Calculations on Al2NP (P3m1) (-0.75% biaxial strain parallel to (0001)) with DFT (PBE) yield a cell volume per atom of 15.1 Å^3/atom.